First-principles data

triclinic Na4Ge2Te5 (space group P-1, #2) was studied in r2SCAN+rVV10, where its net magnetization equals 0.00 μ_B/atom.
Within r²SCAN, tetragonal MgCa4O5 (space group I4, #79) is found to have a formation enthalpy of -3.10 eV/atom.